[r2SCAN+D3(BJ)] corundum-type In2O3 in No. 167, +1.5% shear strain between [1-100] and [0001]: CBM effective mass = 0.19 m_0 [experiment: unstrained In2O3 (Ia-3): electron mass 0.3 m_e (density-of-states)]